Calculated properties

## gaseous WOCl4(thf), name: tetrachlorooxo(tetrahydrofuran)tungsten
binary-encounter-Bethe (BEB) theory on G0W0 levels//ωB97X-D3(BJ) results
remark: not checked against measurements
total ionisation cross section σ_ion for 100 eV electrons: 31.3 Å²
total ionisation cross section σ_ion for 200 eV electrons: 24.8 Å²
total ionisation cross section σ_ion for 500 eV electrons: 14.6 Å²
total ionisation cross section σ_ion for 1000 eV electrons: 8.81 Å²

## gaseous HfCl4(NMe3), name: tetrachloro(trimethylamine)hafnium
binary-encounter-Bethe (BEB) theory on G0W0 levels//ωB97X-D3(BJ) results
remark: not checked against measurements
total ionisation cross section σ_ion for 100 eV electrons: 27.8 Å²
total ionisation cross section σ_ion for 200 eV electrons: 21.7 Å²
total ionisation cross section σ_ion for 500 eV electrons: 12.5 Å²
total ionisation cross section σ_ion for 1000 eV electrons: 7.55 Å²

## gaseous SbO2(OH), name: hydroxodioxoantimony
binary-encounter-Bethe (BEB) theory on G0W0 levels//ωB97X-D3(BJ) results
remark: not checked against measurements
total ionisation cross section σ_ion for 100 eV electrons: 8.85 Å²
total ionisation cross section σ_ion for 200 eV electrons: 7.41 Å²
total ionisation cross section σ_ion for 500 eV electrons: 4.54 Å²
total ionisation cross section σ_ion for 1000 eV electrons: 2.80 Å²

## gaseous SnH3(SiH3), name: trihydrido(silyl)tin
binary-encounter-Bethe (BEB) theory on G0W0 levels//ωB97X-D3(BJ) results
remark: not checked against measurements
total ionisation cross section σ_ion for 100 eV electrons: 9.24 Å²
total ionisation cross section σ_ion for 200 eV electrons: 6.66 Å²
total ionisation cross section σ_ion for 500 eV electrons: 3.62 Å²
total ionisation cross section σ_ion for 1000 eV electrons: 2.13 Å²

## gaseous SbO2, name: antimony dioxide
binary-encounter-Bethe (BEB) theory on G0W0 levels//ωB97X-D3(BJ) results
remark: not checked against measurements
total ionisation cross section σ_ion for 100 eV electrons: 7.23 Å²
total ionisation cross section σ_ion for 200 eV electrons: 5.91 Å²
total ionisation cross section σ_ion for 500 eV electrons: 3.55 Å²
total ionisation cross section σ_ion for 1000 eV electrons: 2.17 Å²

## gaseous TaCl5(py), name: pentachloro(pyridine)tantalum
binary-encounter-Bethe (BEB) theory on G0W0 levels//ωB97X-D3(BJ) results
remark: not checked against measurements
total ionisation cross section σ_ion for 100 eV electrons: 33.7 Å²
total ionisation cross section σ_ion for 200 eV electrons: 26.2 Å²
total ionisation cross section σ_ion for 500 eV electrons: 15.2 Å²
total ionisation cross section σ_ion for 1000 eV electrons: 9.13 Å²

## gaseous CF3, name: trifluoromethyl radical
binary-encounter-Bethe (BEB) theory on G0W0 levels//ωB97X-D3(BJ) results
remark: not checked against measurements
total ionisation cross section σ_ion for 100 eV electrons: 5.01 Å²
total ionisation cross section σ_ion for 200 eV electrons: 4.70 Å²
total ionisation cross section σ_ion for 500 eV electrons: 3.16 Å²
total ionisation cross section σ_ion for 1000 eV electrons: 2.03 Å²

## gaseous Si2Cl6, name: hexachlorodisilane (HCDS)
binary-encounter-Bethe (BEB) theory on G0W0 levels//ωB97X-D3(BJ) results
remark: not checked against measurements
total ionisation cross section σ_ion for 100 eV electrons: 23.9 Å²
total ionisation cross section σ_ion for 200 eV electrons: 18.3 Å²
total ionisation cross section σ_ion for 500 eV electrons: 10.4 Å²
total ionisation cross section σ_ion for 1000 eV electrons: 6.21 Å²